Computed values

| Compound | Space group | Case | experimental value | Theory | Remark | Result |
|---|---|---|---|---|---|---|
| CdPbSi2O7 | #5 | - | - | SevenNet-0 (machine-learned potential) | without LO-TO splitting | maximum zone-center phonon frequency (no LO-TO splitting) 1012 cm^-1 |
| β-NiZn | Pm-3m | - | - | LAK | - | density of states N(E) averaged over approximately E_F ± 0.2 eV 0.587 states/eV per atom; relative total energy (P4/mmm phase taken as zero) 12.96 meV atom⁻¹ |
| NiO | #166 | - | ordered moment = 2 μB (rhombohedral, for Ni, neutron diffraction) | r2SCAN | - | maximum atom-resolved spin moment 1.589 Bohr magnetons |
| TiTa | Cmmm | +1% biaxial strain in the (010) plane, other dimensions held | - | PBEsol | - | DOS at the Fermi level 1.812 states/eV per atom; mean carrier speed at the Fermi energy 3.497 10⁵ m/s; total energy per atom referenced to zero strain 3.479 meV atom⁻¹; mean biaxial stress (tension positive) 3.299 GPa |
| HfWN2 | P-6m2 | - | - | PBEsol | - | density of states N(E) averaged over approximately E_F ± 0.2 eV 0.303 states/eV per atom; mean carrier speed at the Fermi energy 2.845 10⁵ m/s; modulus of rigidity (Hill average) 168.5 GPa; aggregate Young's modulus Y (VRH) 429.0 GPa; second-order elastic constant C11 580.7 GPa; second-order elastic constant C12 204.4 GPa |
| Ga2S2Te | #109 | (001) plane strained biaxially by +3.6% | - | LDA | doubtful | electron band mass 0.20 m_0 |
| BaSrHf2O6 | #123 | +1.5% (001) biaxial strain, out-of-plane dimension fixed | - | PBEsol | - | mean biaxial stress (tension positive) 6.079 GPa |
| YNi4B | P6/mmm | +1.5% uniaxial strain along [11-20] | - | PBEsol | - | volume 12 Å³ per atom |